DFT results

LDA run on HfSSe, two-dimensional crystal, bilayer, one layer rotated by 180°, Se directly above Hf finished: E_vac − E_VBM = 5.79 eV
HSE03 run on SSb2Se2, two-dimensional crystal finished: E_vac − E_VBM = 5.68 eV
HSE06@PBE run on STeW, two-dimensional crystal (remark: doubtful) finished: E_vac − E_VBM = 4.53 eV
HISS+SOC run on At2Pb, two-dimensional crystal, bilayer, 180° twist, At on top of At finished: E_vac − E_VBM = 5.69 eV
rVV10 run on chromium thiochloride, two-dimensional crystal (remark: doubtful) finished: E_vac − E_VBM = 6.44 eV
WC run on scandium sesquiselenide, two-dimensional crystal, bilayer, parallel stacking, Se above subsurface Se finished: E_vac − E_VBM = 6.30 eV
v2-sregTM run on PbSeTeZn, two-dimensional crystal, double layer, 180° relative rotation, Se facing a hollow of the other layer (remark: doubtful) finished: E_vac − E_VBM = 5.43 eV
rev-vdW-DF2 run on Bi2Po2S, two-dimensional crystal, bilayer, 0° twist, Po atop Po finished: E_vac − E_VBM = 4.98 eV
LDA run on FI2La, two-dimensional crystal, bilayer, 0° twist, I atop I finished: E_vac − E_VBM = 6.68 eV
HISS run on Ga2Mg2S5, two-dimensional crystal, bilayer, parallel stacking, S over Ga finished: E_vac − E_VBM = 6.48 eV
HSE06@PBE run on ordered InSe0.5S0.5, two-dimensional crystal, bilayer, parallel stacking, S over Se (remark: doubtful) finished: E_vac − E_VBM = 6.13 eV
HSE06+D3 run on LuOBr, sheet finished: E_vac − E_VBM = 7.99 eV
LDA run on MgO6Si2Sn, two-dimensional crystal, bilayer, parallel stacking, Sn over Si (remark: doubtful) finished: E_vac − E_VBM = 4.09 eV
r2SCAN+D3(BJ) run on CdBr2, sheet, two layers, turned 180°, Br over Br finished: E_vac − E_VBM = 7.58 eV
LDA run on H2S2Sr, two-dimensional crystal, bilayer, parallel stacking, H over Sr finished: E_vac − E_VBM = 5.23 eV
rev-vdW-DF2 run on S2Sb2Te, two-dimensional crystal finished: E_vac − E_VBM = 6.13 eV
rVV10 run on HgSe2Sn, two-dimensional crystal, bilayer, one layer rotated by 180°, Se directly above Sn (remark: doubtful) finished: E_vac − E_VBM = 4.70 eV
rev-vdW-DF2 run on gallium(II) selenide, two-dimensional crystal, bilayer, parallel stacking, Se above subsurface Se finished: E_vac − E_VBM = 5.67 eV
r2SCAN+D3(BJ) run on ordered GaTe0.5Se0.5, two-dimensional crystal, double layer, 180° relative rotation, Se facing a hollow of the other layer (remark: doubtful) finished: E_vac − E_VBM = 5.04 eV
TASK run on HSe2V, two-dimensional crystal, bilayer, parallel stacking, Se over V finished: E_vac − E_VBM = 5.65 eV
LDA run on At2Sn, two-dimensional crystal, bilayer, 180° twist, At on top of At finished: E_vac − E_VBM = 5.38 eV
LDA run on Ge2SeTe, sheet (remark: doubtful) finished: E_vac − E_VBM = 4.31 eV
r2SCAN+D3(BJ) run on GaAlSeS, sheet, two layers, parallel, Se over S (remark: doubtful) finished: E_vac − E_VBM = 5.13 eV
LDA run on silicon(IV) sulfide, two-dimensional crystal finished: E_vac − E_VBM = 6.60 eV